Relaxed structures from a DFT study of Ni on Ga's site at the Ga core of the 90° Shockley partial in GaP (F-43m)

They can include metastable forms and reference structures, such as a clean host or a free molecule. Learned potentials proposed many of the starting structures, and made any amorphous part.

The defect in the dipole's cell (Ga287NiP288, charge +1, net moment 2 μB), relaxed in r2SCAN:
576
Lattice="18.8726 -18.9398 0.0166 21.1277 18.9398 -0.0294 0 0 15.4207" pbc="T T T"
Ga 21.859 -15.374 0.013
P 15.075 -13.013 0.01
P 21.755 -13.013 0.009
Ga 17.307 -12.218 0.011
P 10.559 -9.863 0.019
P 17.276 -9.852 0.007
Ga 19.507 -9.067 0.005
P 19.543 -6.704 0.002
P 26.16 -6.714 0
Ga 28.377 -5.96 0.019
Ga 8.281 -5.874 0.011
Ga 21.771 -5.913 0
P 28.439 -3.592 0.013
P 8.212 -3.502 0.006
P 15.204 -3.52 -0.001
P 21.891 -3.548 -0.004
Ga 3.665 -2.762 0.01
Ga 17.476 -2.75 -0.001
P 17.768 -0.4 0.003
Ga 1.065 0.402 0.012
P 13.703 2.726 0.004
P 34.084 2.714 0.002
P 20.313 2.756 -0.008
Ga 22.559 3.559 -0.01
Ga 36.311 3.565 -0.013
P 16.036 5.901 -0.002
P 22.675 5.92 -0.005
P 29.429 5.861 0.031
Ga 18.249 6.692 -0.008
Ga 24.917 6.702 0
Ga 31.677 6.683 -0.002
P 11.674 9.059 -0.012
P 18.285 9.053 -0.001
P 24.957 9.071 -0.004
Ga 13.883 9.818 0.024
Ga 20.496 9.855 -0.009
Ga 27.195 9.864 0.008
P 20.464 12.22 -0.012
P 27.178 12.239 -0.009
Ga 16.053 12.946 -0.009
Ga 22.68 13.014 -0.015
P 22.575 15.377 -0.024
Ga 18.129 16.15 -0.023
P 3.32 -0.404 0.062
Ga 7.746 0.432 0.059
Ni 13.397 0.52 0.103
Ga 29.412 3.472 0.085
P 13.855 12.164 0.066
Ga 30.661 -2.892 0.222
P 31.265 -0.599 0.746
Ga 11.296 0.683 1.424
P 33.332 -0.599 1.639
P 11.744 -3.45 1.811
P 10.571 2.888 1.844
P 16.331 -16.17 1.933
Ga 18.549 -15.368 1.938
P 18.432 -13.01 1.935
P 25.053 -12.983 1.92
Ga 13.914 -12.254 1.938
Ga 20.649 -12.221 1.933
P 13.91 -9.867 1.933
P 20.615 -9.862 1.929
P 27.222 -9.855 1.917
Ga 16.153 -9.064 1.935
Ga 22.828 -9.068 1.93
Ga 29.444 -9.135 1.927
Ga 9.436 -9.043 1.949
P 29.434 -6.802 1.934
P 16.191 -6.69 1.935
P 22.857 -6.711 1.926
P 9.445 -6.648 1.937
Ga 18.44 -5.911 1.93
Ga 25.073 -5.935 1.924
Ga 11.7 -5.837 1.883
P 25.165 -3.574 1.917
P 4.836 -3.533 1.944
P 18.56 -3.547 1.931
Ga 33.753 -2.922 1.93
Ga 20.808 -2.75 1.919
Ga 27.379 -2.822 1.933
Ga 14.059 -2.679 1.888
P 27.702 -0.462 1.863
P 21.117 -0.396 1.898
P 14.321 -0.313 1.892
Ga 16.636 0.405 1.896
Ga 23.387 0.405 1.852
Ga 37.765 0.412 1.892
P 4.093 2.765 1.923
P 16.984 2.753 1.909
P 23.684 2.756 1.905
Ga 32.839 3.433 1.93
Ga 19.215 3.545 1.913
Ga 25.967 3.519 1.915
Ga 6.261 3.611 1.887
Ga 12.747 3.693 1.891
P 32.794 5.836 1.918
P 19.341 5.907 1.921
P 26.048 5.892 1.921
P 12.771 6.014 1.926
Ga 8.375 6.749 1.876
Ga 14.986 6.722 1.927
Ga 21.565 6.708 1.92
P 14.989 9.063 1.946
P 21.608 9.074 1.921
P 28.331 9.058 1.936
Ga 17.192 9.845 1.928
Ga 23.836 9.867 1.921
P 17.153 12.199 1.928
P 23.814 12.236 1.916
Ga 19.351 13.002 1.917
Ga 26.045 13.037 1.919
P 19.241 15.362 1.904
Ga 21.435 16.168 1.902
P 21.124 18.531 1.904
Ga 31.63 -6.054 2.037
Ga 7.074 -2.709 1.966
Ga 4.465 0.413 1.962
Ga 28.305 6.667 1.962
P 6.781 -0.342 2.057
P 30.489 2.654 2.064
P 31.589 -3.715 2.171
Ga 29.856 0.365 2.372
P 11.212 -0.356 3.609
Ga 26.592 0.383 3.741
Ga 34.306 0.387 3.714
Ga 26.118 -9.107 3.848
P 12.812 -6.64 3.837
P 28.33 -3.767 3.848
P 21.888 -3.556 3.843
Ga 24.113 -2.767 3.84
Ga 10.707 -2.686 3.786
Ga 17.447 -2.736 3.848
P 17.718 -0.382 3.849
P 24.382 -0.409 3.811
P 36.606 -0.414 3.759
Ga 1.093 0.406 3.838
Ga 20.01 0.403 3.828
P 34.055 2.736 3.835
P 13.723 2.783 3.832
P 20.316 2.756 3.835
Ga 15.943 3.549 3.85
Ga 22.567 3.551 3.832
Ga 36.305 3.552 3.823
Ga 9.508 3.685 3.789
P 22.682 5.918 3.842
P 9.472 6.013 3.805
Ga 24.926 6.706 3.845
P 24.97 9.081 3.845
Ga 20.495 9.854 3.849
P 20.462 12.217 3.844
P 27.213 12.276 3.845
Ga 22.676 13.009 3.841
P 22.564 15.371 3.831
Ga 18.13 16.17 3.823
P 19.662 -16.174 3.863
Ga 21.864 -15.372 3.865
P 15.071 -13.024 3.861
P 21.751 -13.018 3.861
Ga 17.305 -12.227 3.86
Ga 23.953 -12.225 3.857
P 10.558 -9.873 3.872
P 17.278 -9.862 3.857
P 23.912 -9.875 3.856
Ga 19.509 -9.074 3.856
Ga 12.793 -9.034 3.855
P 26.118 -6.769 3.853
P 19.546 -6.712 3.851
Ga 28.338 -6.087 3.86
Ga 15.073 -5.862 3.853
Ga 21.771 -5.917 3.85
Ga 8.331 -5.81 3.872
P 34.845 -3.619 3.874
P 15.153 -3.482 3.852
P 8.341 -3.395 3.874
Ga 3.648 -2.77 3.862
P 3.335 -0.407 3.855
Ga 13.473 0.417 3.946
P 27.068 2.712 3.866
P 7.316 2.898 3.851
P 16.039 5.909 3.858
P 29.423 5.854 3.916
Ga 18.253 6.694 3.851
Ga 31.677 6.67 3.854
Ga 11.681 6.756 3.852
P 11.668 9.088 3.857
P 18.285 9.053 3.853
Ga 13.89 9.807 3.882
Ga 27.211 9.886 3.856
P 13.872 12.143 3.923
Ga 16.053 12.962 3.862
Ga 29.397 3.465 3.982
Ga 30.445 -2.92 4.1
Ga 7.656 0.596 4.05
P 29.875 -0.613 4.643
Ga 10.052 0.626 5.352
P 27.797 -0.605 5.508
P 33.426 -0.465 5.689
Ga 23.354 0.415 5.746
Ga 37.741 0.402 5.697
P 10.527 2.879 5.72
Ga 8.375 6.748 5.749
P 21.137 18.541 5.729
P 16.31 -16.177 5.783
Ga 18.536 -15.378 5.788
P 18.424 -13.018 5.79
P 25.048 -12.978 5.797
Ga 13.949 -12.217 5.789
Ga 20.642 -12.229 5.79
P 20.608 -9.869 5.786
P 27.223 -9.851 5.778
P 13.927 -9.845 5.778
Ga 16.167 -9.056 5.78
Ga 22.821 -9.077 5.781
Ga 29.438 -9.112 5.804
Ga 9.438 -9.046 5.8
P 29.432 -6.776 5.809
P 16.202 -6.688 5.769
P 22.845 -6.721 5.78
P 9.448 -6.65 5.8
Ga 25.061 -5.959 5.78
Ga 18.448 -5.91 5.774
Ga 11.704 -5.834 5.783
P 4.809 -3.559 5.787
P 25.131 -3.607 5.777
P 18.568 -3.548 5.762
P 11.752 -3.437 5.782
Ga 27.341 -2.913 5.758
Ga 20.815 -2.751 5.767
Ga 33.736 -2.83 5.787
Ga 7.036 -2.738 5.788
Ga 14.076 -2.682 5.818
P 21.112 -0.396 5.75
Ga 4.333 0.413 5.801
Ga 16.663 0.406 5.82
P 4.079 2.772 5.781
P 17.013 2.758 5.778
P 23.665 2.765 5.767
Ga 19.242 3.546 5.769
Ga 25.934 3.546 5.767
Ga 32.922 3.54 5.803
Ga 6.253 3.617 5.808
Ga 12.751 3.611 5.775
P 19.352 5.911 5.776
P 26.036 5.912 5.78
P 32.844 5.906 5.78
P 12.753 5.956 5.774
Ga 14.97 6.705 5.79
Ga 21.575 6.705 5.772
Ga 28.291 6.691 5.817
P 14.982 9.051 5.808
P 21.611 9.07 5.775
P 28.326 9.073 5.791
Ga 17.19 9.833 5.781
Ga 23.837 9.857 5.774
P 17.159 12.185 5.779
P 23.806 12.224 5.768
Ga 19.352 13.008 5.77
Ga 26.034 13.017 5.77
P 19.242 15.373 5.755
Ga 21.438 16.176 5.757
Ga 31.639 -6.042 5.863
P 31.607 -3.7 5.947
P 6.554 -0.398 5.864
P 30.685 2.701 5.924
P 14.365 -0.328 5.959
Ga 31.286 0.407 6.227
P 9.775 -0.397 7.461
Ga 10.414 -2.704 7.633
P 24.526 -0.404 7.616
Ga 26.836 0.388 7.575
Ga 34.543 0.373 7.57
P 19.651 -16.176 7.718
Ga 21.852 -15.374 7.726
P 15.076 -13.014 7.72
P 21.753 -13.013 7.718
Ga 17.308 -12.219 7.72
Ga 23.948 -12.188 7.715
P 10.559 -9.865 7.731
P 17.277 -9.852 7.713
P 23.924 -9.838 7.71
Ga 12.802 -9.057 7.71
Ga 19.508 -9.068 7.713
Ga 26.137 -9.063 7.704
P 12.842 -6.679 7.689
P 19.543 -6.703 7.707
P 26.158 -6.711 7.71
Ga 28.376 -5.959 7.731
Ga 8.267 -5.895 7.73
Ga 15.102 -5.904 7.705
Ga 21.771 -5.912 7.707
P 28.439 -3.591 7.724
P 34.839 -3.643 7.701
P 8.183 -3.531 7.732
P 15.225 -3.544 7.696
P 21.89 -3.546 7.698
Ga 3.666 -2.76 7.726
Ga 17.495 -2.756 7.699
Ga 24.12 -2.752 7.696
P 17.828 -0.407 7.687
P 36.753 -0.419 7.659
Ga 1.078 0.402 7.715
Ga 20.057 0.404 7.68
P 27.102 2.733 7.67
P 34.085 2.714 7.712
P 7.338 2.784 7.714
P 20.33 2.759 7.699
P 13.819 2.896 7.718
Ga 16.013 3.615 7.711
Ga 22.57 3.561 7.697
Ga 36.313 3.564 7.697
Ga 9.488 3.658 7.669
P 22.679 5.921 7.704
P 29.428 5.86 7.741
P 9.463 5.99 7.673
P 16.076 5.956 7.716
Ga 11.676 6.728 7.702
Ga 18.282 6.726 7.707
Ga 24.92 6.7 7.71
Ga 31.676 6.682 7.709
P 11.671 9.062 7.703
P 18.299 9.078 7.711
P 24.955 9.067 7.707
Ga 13.882 9.82 7.737
Ga 20.508 9.869 7.703
Ga 27.191 9.856 7.72
P 20.47 12.231 7.699
P 27.166 12.227 7.705
Ga 16.054 12.948 7.702
Ga 22.685 13.02 7.697
P 22.577 15.383 7.687
Ga 18.132 16.152 7.688
P 3.342 -0.398 7.764
Ga 7.589 0.411 7.806
Ga 29.41 3.472 7.795
P 13.855 12.165 7.778
Ga 30.661 -2.892 7.933
Ga 13.392 0.6 7.95
P 31.264 -0.599 8.458
Ga 11.181 0.6 9.037
P 33.332 -0.598 9.35
P 11.783 -3.438 9.507
P 16.333 -16.17 9.644
P 18.433 -13.01 9.646
P 25.043 -12.978 9.63
Ga 13.915 -12.255 9.649
Ga 20.65 -12.221 9.646
P 13.911 -9.869 9.643
P 20.614 -9.861 9.64
P 27.218 -9.846 9.628
Ga 16.156 -9.069 9.645
Ga 22.827 -9.066 9.64
Ga 29.441 -9.134 9.644
P 29.433 -6.8 9.646
P 16.196 -6.697 9.645
P 22.854 -6.707 9.635
Ga 18.444 -5.914 9.638
Ga 25.07 -5.932 9.635
Ga 11.714 -5.826 9.587
P 18.571 -3.55 9.637
P 25.161 -3.57 9.627
Ga 33.754 -2.921 9.641
Ga 27.376 -2.82 9.643
Ga 14.135 -2.698 9.607
Ga 20.817 -2.748 9.627
P 27.696 -0.46 9.572
P 21.141 -0.395 9.602
Ga 16.843 0.398 9.642
Ga 23.402 0.406 9.559
Ga 37.776 0.412 9.602
P 4.073 2.762 9.636
P 10.56 2.841 9.554
P 17.045 2.762 9.633
P 23.69 2.759 9.617
Ga 32.839 3.432 9.64
Ga 25.97 3.522 9.626
Ga 6.236 3.617 9.618
Ga 19.257 3.558 9.633
Ga 12.723 3.684 9.623
P 32.794 5.835 9.629
P 19.361 5.919 9.634
P 26.051 5.895 9.632
P 12.768 6.007 9.641
Ga 14.985 6.724 9.644
Ga 21.579 6.716 9.633
Ga 8.364 6.76 9.593
P 21.614 9.08 9.633
P 28.335 9.061 9.648
Ga 17.192 9.849 9.64
Ga 23.84 9.87 9.634
P 17.154 12.203 9.64
P 23.814 12.238 9.628
Ga 19.353 13.005 9.629
Ga 26.043 13.038 9.635
P 19.244 15.365 9.616
Ga 21.438 16.171 9.615
P 21.141 18.535 9.615
Ga 18.551 -15.368 9.65
Ga 9.44 -9.037 9.662
P 9.455 -6.64 9.65
Ga 31.63 -6.053 9.749
P 4.83 -3.535 9.66
Ga 7.061 -2.697 9.696
P 14.648 -0.384 9.666
Ga 4.456 0.409 9.7
Ga 28.307 6.67 9.674
P 14.988 9.065 9.659
P 6.737 -0.339 9.834
P 30.487 2.654 9.774
P 31.589 -3.715 9.882
Ga 29.852 0.365 10.081
P 11.361 -0.361 11.23
Ga 34.309 0.388 11.423
P 12.819 -6.638 11.544
Ga 10.764 -2.647 11.483
P 24.379 -0.406 11.529
P 36.61 -0.413 11.467
Ga 26.59 0.384 11.455
P 34.056 2.737 11.546
P 13.748 2.764 11.525
Ga 36.306 3.553 11.535
Ga 9.469 3.681 11.481
P 9.466 6.013 11.508
P 22.564 15.372 11.544
Ga 18.131 16.17 11.534
P 19.659 -16.175 11.579
Ga 21.862 -15.375 11.585
P 15.072 -13.024 11.572
P 21.75 -13.019 11.575
Ga 17.306 -12.226 11.572
Ga 23.951 -12.223 11.571
P 10.561 -9.87 11.583
P 17.278 -9.861 11.57
P 23.909 -9.872 11.567
Ga 19.509 -9.073 11.568
Ga 26.115 -9.103 11.561
Ga 12.795 -9.03 11.563
P 26.115 -6.765 11.563
P 19.545 -6.71 11.565
Ga 28.336 -6.085 11.571
Ga 15.084 -5.871 11.571
Ga 21.77 -5.914 11.563
Ga 8.342 -5.781 11.582
P 28.327 -3.765 11.558
P 21.886 -3.553 11.558
P 34.846 -3.619 11.585
P 15.184 -3.501 11.576
P 8.368 -3.366 11.584
Ga 3.646 -2.766 11.579
Ga 24.111 -2.764 11.553
Ga 17.474 -2.74 11.562
P 3.337 -0.403 11.598
P 17.838 -0.396 11.598
Ga 1.099 0.406 11.563
Ga 13.576 0.381 11.591
Ga 20.083 0.403 11.562
P 27.068 2.714 11.579
P 20.339 2.76 11.559
P 7.288 2.88 11.553
Ga 15.952 3.547 11.554
Ga 22.58 3.557 11.55
P 16.046 5.908 11.567
P 22.691 5.923 11.556
P 29.424 5.856 11.627
Ga 11.676 6.746 11.568
Ga 18.257 6.696 11.56
Ga 24.932 6.711 11.558
Ga 31.678 6.673 11.565
P 11.668 9.082 11.57
P 18.287 9.054 11.563
P 24.976 9.087 11.557
Ga 13.888 9.806 11.595
Ga 20.497 9.856 11.56
Ga 27.217 9.896 11.567
P 13.872 12.143 11.634
P 20.462 12.218 11.556
P 27.224 12.286 11.556
Ga 16.053 12.962 11.574
Ga 22.676 13.011 11.554
Ga 29.397 3.467 11.693
Ga 30.443 -2.919 11.81
Ga 7.764 0.578 11.817
P 29.873 -0.612 12.353
Ga 10.006 0.605 12.845
P 27.796 -0.604 13.22
P 33.426 -0.465 13.397
Ga 37.738 0.402 13.41
P 10.52 2.851 13.377
P 21.129 18.539 13.445
P 16.31 -16.176 13.495
Ga 18.535 -15.378 13.503
P 18.424 -13.017 13.503
P 25.049 -12.977 13.51
Ga 13.949 -12.215 13.5
Ga 20.643 -12.228 13.502
P 20.607 -9.868 13.498
P 27.223 -9.852 13.488
P 13.927 -9.841 13.49
Ga 16.167 -9.054 13.496
Ga 22.821 -9.076 13.494
Ga 29.439 -9.112 13.512
Ga 9.441 -9.036 13.509
P 29.432 -6.776 13.519
P 16.202 -6.687 13.492
P 22.844 -6.721 13.493
P 9.457 -6.638 13.505
Ga 25.06 -5.959 13.492
Ga 18.448 -5.909 13.492
Ga 11.714 -5.819 13.487
P 4.82 -3.553 13.496
P 25.13 -3.606 13.489
P 18.569 -3.548 13.49
P 11.781 -3.428 13.483
Ga 27.34 -2.912 13.47
Ga 20.816 -2.751 13.488
Ga 33.736 -2.83 13.497
Ga 7.042 -2.705 13.494
Ga 14.1 -2.638 13.519
P 21.127 -0.398 13.501
Ga 16.676 0.393 13.503
Ga 23.364 0.416 13.477
P 17.004 2.747 13.488
P 4.084 2.768 13.5
P 23.669 2.767 13.487
Ga 19.229 3.544 13.483
Ga 25.936 3.549 13.482
Ga 32.923 3.541 13.513
Ga 6.257 3.618 13.498
Ga 12.731 3.561 13.467
P 12.756 5.922 13.478
P 19.349 5.907 13.487
P 26.039 5.914 13.493
P 32.844 5.907 13.49
Ga 8.376 6.746 13.452
Ga 14.96 6.694 13.495
Ga 21.572 6.704 13.484
Ga 28.293 6.695 13.529
P 14.98 9.042 13.517
P 21.61 9.069 13.485
P 28.33 9.079 13.502
Ga 17.186 9.827 13.491
Ga 23.837 9.859 13.485
P 17.158 12.18 13.49
P 23.81 12.226 13.479
Ga 19.349 13.005 13.481
Ga 26.038 13.025 13.478
P 19.239 15.37 13.467
Ga 21.435 16.174 13.469
Ga 31.639 -6.041 13.573
P 6.571 -0.379 13.612
Ga 4.358 0.405 13.553
P 30.686 2.702 13.634
P 31.607 -3.699 13.656
P 14.395 -0.287 13.657
Ga 31.286 0.408 13.936
P 10.039 -0.323 15.103
Ga 10.453 -2.666 15.331
P 24.532 -0.407 15.34
Ga 26.84 0.388 15.291
Ga 34.54 0.373 15.28
Ga 9.514 3.653 15.327
P 19.654 -16.175 15.432
Ga 23.951 -12.19 15.424
P 23.925 -9.84 15.423
Ga 12.801 -9.051 15.421
Ga 26.139 -9.067 15.414
P 12.837 -6.671 15.401
Ga 15.093 -5.886 15.421
P 34.837 -3.645 15.411
Ga 24.121 -2.754 15.411
P 36.748 -0.421 15.369
Ga 20.016 0.403 15.411
P 27.105 2.733 15.383
P 7.364 2.789 15.408
Ga 15.901 3.539 15.399
P 9.475 5.986 15.374
Ga 11.686 6.723 15.396
